A Ge_Si center in tetragonal LaNRu2Si2 [No. 139] (25% Ge) was studied in PBEsol, where its near-Fermi-level density of states (DOS, window half-width ≈ 0.4 eV) equals 0.424 states/eV per atom.

A Se_Te center (site 2 of 2) in rhombohedral AsGe3La8Te4 [No. 166] (1 in 8) was studied in PBEsol, where its near-Fermi-level density of states (DOS, window half-width ≈ 0.4 eV) equals 0.295 states/eV per atom.

A Mg_Pt⁰ center (site 1 of 3) in tetragonal AlMg4Pt5 [No. 123] (40-atom cell) was studied in PBEsol, where its near-Fermi-level density of states (DOS, window half-width ≈ 0.4 eV) equals 0.246 states/eV per atom.

A neutral Te vacancy (site 3 of 3) in Hf2NbS3Te3 [P3m1] (36-atom cell) was studied in HSE06+D3(BJ), where its near-Fermi-level density of states (DOS, window half-width ≈ 0.4 eV) equals 0.395 states/eV per atom.

A V_Ag⁰ center in cubic AgCl6PdTl2 [No. 225] (40-atom cell) was studied in MGGAC (remark: doubtful), where its near-Fermi-level density of states (DOS, window half-width ≈ 0.4 eV) equals 0.201 states/eV per atom.

Within LDA, an Ir_Co center (11-fold site) in hexagonal As4CaCo6 [No. 187] (1 in 18) is found to have a near-Fermi-level density of states (DOS, window half-width ≈ 0.4 eV) of 0.708 states/eV per atom.

orthorhombic CoMn [No. 51] was studied in vdW-DF3-opt2, where its near-Fermi-level density of states (DOS, window half-width ≈ 0.4 eV) equals 1.133 states/eV per atom.

monoclinic HfSnTa2 [No. 11] was studied in PBEsol, where its near-Fermi-level density of states (DOS, window half-width ≈ 0.4 eV) equals 0.778 states/eV per atom.

Within PBEsol, a Li_Al center in hcp Al (4.17% Li) is found to have a near-Fermi-level density of states (DOS, window half-width ≈ 0.4 eV) of 0.427 states/eV per atom.

Sc substituting for Zr in ZrNi2Si2 [I4/mmm] (1 in 5) was studied in optPBE-vdW, where its near-Fermi-level density of states (DOS, window half-width ≈ 0.4 eV) equals 0.608 states/eV per atom.

Within PBEsol, tetragonal CuIn7La2 [No. 99] is found to have a near-Fermi-level density of states (DOS, window half-width ≈ 0.4 eV) of 0.420 states/eV per atom.

Within PBEsol, a Ni_Li center in monoclinic CuLi2O2 [No. 12] (1 in 12) (remark: doubtful: the moment doesn't fit the electron count, so bands are partly filled on this k-mesh) is found to have a near-Fermi-level density of states (DOS, window half-width ≈ 0.4 eV) of 0.267 states/eV per atom, a spin polarization P close to the Fermi level of -27.11 %, a net spin magnetization integrated over the cell of 4.115 μ_B and a highest spin magnetic moment among all atomic sites of 1.044 μ_B.

Within r2SCAN, a neutral Cu interstitial in AmOCl [P4/nmm] (24-atom cell) (remark: doubtful: it relaxed to a cell whose proportions differ from the given one's by over 8%) is found to have a near-Fermi-level density of states (DOS, window half-width ≈ 0.4 eV) of 0.691 states/eV per atom, a spin polarization P close to the Fermi level of 100 %, a net spin magnetization integrated over the cell of 49 μ_B and a highest spin magnetic moment among all atomic sites of 5.496 μ_B.

Within BEEF-vdW, a vanadium-for-W substitution (site 3 of 3) in tetragonal MoW5 [No. 123] (1 in 20) is found to have a near-Fermi-level density of states (DOS, window half-width ≈ 0.4 eV) of 0.489 states/eV per atom.

Within HSE06, a Pd_i⁰ center in rhombohedral AuPd8Sn6 [No. 148] (30-atom cell) is found to have a near-Fermi-level density of states (DOS, window half-width ≈ 0.4 eV) of 0.307 states/eV per atom.

Within vdW-DF-cx, a Se_S center (next to 2 Ag and 2 As) in monoclinic Ag2AsS3 [No. 8] (1 in 15) is found to have a near-Fermi-level density of states (DOS, window half-width ≈ 0.4 eV) of 0.360 states/eV per atom.

A Hf_Al center in B2 AlNi (12.5% Hf) was studied in WC, where its near-Fermi-level density of states (DOS, window half-width ≈ 0.4 eV) equals 0.490 states/eV per atom.

Within r2SCAN, tetragonal Ba2LaPd4Sn3 [No. 115] is found to have a near-Fermi-level density of states (DOS, window half-width ≈ 0.4 eV) of 0.584 states/eV per atom.

Within r2SCAN+D3(BJ), tetragonal Cd4LaMg2Y [No. 123] is found to have a near-Fermi-level density of states (DOS, window half-width ≈ 0.4 eV) of 0.344 states/eV per atom and an enthalpy of mixing ΔH_mix from the P4/mmm end members LaYCd6 and LaYMg6 of -97.86 meV per atom.

Within LDA, an I_Te center (next to 3 Ge and 3 Te) in rhombohedral GeSb2Te4 [No. 166] (under +1.5% of biaxial strain in the (0001) plane (on the ordered crystal's own axes), 6.25% I) is found to have a near-Fermi-level density of states (DOS, window half-width ≈ 0.4 eV) of 0.429 states/eV per atom.

monoclinic Ni2Pt2Si3Ti [No. 3] was studied in r2SCAN, where its near-Fermi-level density of states (DOS, window half-width ≈ 0.4 eV) equals 0.510 states/eV per atom.

A S_As center in triclinic ordered InAs0.25Sb0.75 [No. 2] (1 in 4) was studied in r2SCAN, where its near-Fermi-level density of states (DOS, window half-width ≈ 0.4 eV) equals 0.490 states/eV per atom.

A Cl_Te center in hexagonal As2Sc3Te [No. 194] (1 in 8) was studied in HSE06, where its near-Fermi-level density of states (DOS, window half-width ≈ 0.4 eV) equals 0.259 states/eV per atom.

Within PBEsol, a Be_B center in rhombohedral B2BaO6V [No. 148] (1 in 8) is found to have a near-Fermi-level density of states (DOS, window half-width ≈ 0.4 eV) of 0.274 states/eV per atom, a spin polarization P close to the Fermi level of 92.07 %, a net spin magnetization integrated over the cell of 3 μ_B and a highest spin magnetic moment among all atomic sites of 0.820 μ_B.